Calculated properties

compound & space group & functional & atomic volume [Å3/atom] \\
\hline
monoclinic Sc$_{8}$P$_{2}$As$_{2}$Bi$_{3}$Sb & C2/m, No. 12 & PET-OMat-S (machine-learned potential) & 23.2 \\
rhombohedral ordered PbS$_{0.2}$Te$_{0.8}$ & R$\bar{3}$m, No. 166 & PET-OMat-S (machine-learned potential) & 33.6 \\
tetragonal CuFe$_{2}$Zr$_{3}$ & P4/mmm, No. 123 & PBEsol & 15.8 \\
monoclinic PtAg$_{3}$Ta & Cm, No. 8 & r²SCAN & 16.7 \\